Simulation summary

[r2SCAN+rVV10] HfCp2Cl2 adsorbed on hydroxylated monoclinic ZrO2(-111), with 4.5 bridging OH per nm², coverage 0.75 per nm², intact (remark: partly dissociated, with a bond stretched by over 18%; at best metastable, as a reacted form is lower in r2SCAN+rVV10; a bond of the surface opens): shortest adsorbate–surface Cl–Zr distance = 2.81 angstrom, shortest adsorbate–surface Hf–O distance = 2.09 angstrom, shortest O-H···Cl hydrogen bond length, from surface H to acceptor Cl = 2.15 angstrom, maximum adsorption-induced Hf–Cl bond length change = 0.448 angstrom, maximum adsorption-induced Hf–C bond length change = 0.080 angstrom, largest change in C-C bond length on adsorption = -0.018 angstrom